Simulation summary

Task: estimate the HSE06@PBE result for Mg<sub>3</sub>PAs [Pmm2].
Answer: calculated direct gap E<sub>g</sub>,dir 2.025 eV

Task: estimate the HSE06@PBE result for Ba<sub>2</sub>ZrGeO<sub>6</sub> [Fm-3m].
Answer: calculated direct gap E<sub>g</sub>,dir 5.841 eV

Task: estimate the HSE06@PBE result for Mg<sub>3</sub>ZnO<sub>4</sub> [P4/mmm] (-3.6% axial strain in the [001] direction).
Answer: calculated direct gap E<sub>g</sub>,dir 5.158 eV

Q: What does revPBE give for cotunnite hafnium oxide [Pnma]?
A: The calculated direct gap E<sub>g</sub>,dir is 3.465 eV.
When HfO2 (phase not stated) is measured, the smallest direct gap is 5.9 eV.